Formula & Space group & System & Method & Remark & Average DOS within approximately ±0.2 eV of the Fermi level [states/eV per atom] \\
\hline
In$_4$NSb$_3$ & Pmm2 & - & TPSS & - & 0.128 \\
tetragonal cesium superoxide & - & (001) in-plane biaxial strain of -1.2% & DFT (PBEsol) & doubtful: the average over energy may be far from the value at the Fermi level itself, and can even change the other way & 2.178 \\